| Crystal | Symmetry | Case | Method | Surface energy [J/m²] |
|---|---|---|---|---|
| ZnAs2 | P43212 | (001) surface, 14.5 Å film | HSE | 0.4 |